Formula; Symmetry; System; Functional; Remark; Result
Mg9Si5; P63/m; Zn substituting for Si (site 2 of 3), 1 in 10; DFT (r2SCAN); -; average DOS within approximately ±0.4 eV of the Fermi level 0.217 states/eV per atom
K₄RhO₅; I4; iron substitutional on rhodium, 1 of 4 replaced; DFT (PBEsol); doubtful: two programs disagree under PBEsol; net μ_spin per cell 13 μB
Y₂GeAs; Cmcm; -; PET-OMAD-S (machine-learned potential); -; cell volume per atom 23.0 A^3/atom
Hf₄CN₂; P1; -; DFT (r2SCAN); -; cell volume per atom 13.5 A^3/atom
FeCo₂Pt; I4̄m2; -; PET-OMat-S (machine-learned potential); -; "stiffness matrix element C44 108.4 GPa; Poisson's ratio (Hill) 0.267; polycrystalline P-wave velocity 4.509 km/s; S-wave velocity of the polycrystalline material 2.542 km/s; Debye temperature derived from elastic moduli 363.6 K"
Cs₂NaBiCl₆; Fm3̄m; neutral interstitial bismuth, supercell of 30 atoms; r2SCANh; doubtful; "net μ_spin per cell 0.000 μB; maximum local spin moment 0.163 μB"
PbFCl-type CaHCl; P4/nmm; neutral Cl vacancy, 48-atom cell; DFT (r2SCAN); -; "mean radial displacement of the defect's first coordination shell (positive outward) 0.000 Å; maximum host-atom displacement 0.118 Å"
PbMn₂I₆; C2/m; freestanding sheet, 1 monolayer; MS0; -; electron affinity 3.54 eV
V₄Ru₈Ga₃Si; Pmmm; -; DFT (PBEsol); -; "average DOS within approximately ±0.4 eV of the Fermi level 0.560 states/eV per atom; mixing energy relative to VRu₂Ga and VRu₂Si in the P42/mmc structure -1.031 meV per atom"
K₂PtAs₂; Cmcm; -; hybrid DFT (HSE06); -; calculated smallest direct gap 1.031 eV
CoRuP₂; P2₁/m; -; DFT (PBEsol); -; average DOS within approximately ±0.4 eV of the Fermi level 0.484 states/eV per atom
Mg₆AuBi₂; P6̄2m; -; hybrid DFT (HSE06); -; average DOS within approximately ±0.2 eV of the Fermi level 0.151 states/eV per atom
Sr₈In₂P; P1̄; neutral vacant strontium site (8-fold site), 33-atom supercell, referenced to the pure elements; DFT (r2SCAN); -; E_form 1.24 eV
Cs2LiSb; Cmcm; -; r2SCANh; -; calculated electronic band gap 1.72 eV
YGa3Al2N6; P2; -; HLE17; -; calculated electronic band gap 2.61 eV
(100) WTiSiGe₃ surface; C2; 10.5 Å slab; r2SCAN+SOC; -; average DOS within approximately ±0.2 eV of the Fermi level 0.454 states/eV per atom
(112̄0) LuTeH surface; P6̄m2; 3.9 Å slab; SevenNet-l3i5 (machine-learned potential); doubtful; surface energy σ 0.38 J/m2
(110) TiRhAs surface; F4̄3m; 10.3 Å slab; DFT (r2SCAN); -; "average nearest-neighbour interatomic distance 2.470 Å; vertical distance between the film's topmost and bottommost nuclei 8.501 Å; separation of the closest pair of atoms 2.408 Å"
Pd₂B; Pnnm; gold substitutional on palladium, 1 of 16 replaced; vdW-DF-cx; doubtful: it includes the strain energy of another functional's geometry; energy of substitution 1.03 eV
(110) NaTl₂AlF₆ surface; Fm3̄m; 11.7 Å slab; DFT-LDA; -; electron affinity 3.11 eV
MoNi₂Zn; P4/mmm; -; DFT-LDA; -; "average DOS within approximately ±0.2 eV of the Fermi level 0.716 states/eV per atom; average electron speed at the Fermi level 3.569 10⁵ m/s"
MgTbNi; Cmcm; (001) surface, 9.8 Å film; DFT (PBEsol); -; "average DOS within approximately ±0.2 eV of the Fermi level 2.923 states/eV per atom; DOS spin polarization near EF -72.91 %; maximum local spin moment 5.898 μB"
Ba2SrIn; P4mm; neutral Sr vacancy, 32-atom cell; hybrid DFT (HSE06); -; average DOS within approximately ±0.4 eV of the Fermi level 0.990 states/eV per atom
(110) Sr₂Ta₂O₇ surface; C2/m; 5.6 Å slab; r2SCAN+D3(BJ); -; electron affinity 2.30 eV